{"formula": "InGaZnO4 quenched into the amorphous state at 3 K ps⁻¹", "case": "O atom (bonded to 1 In, 1 Ga and 1 Zn at 1.83 to 2.06 Å), defect-free, quenched sample 5", "xc": "HSE06 on r2SCAN geometries", "remark": "such values missed their lab check; a learned potential made the glass", "quadrupole coupling C_Q of ¹⁷O [MHz]": 5.29}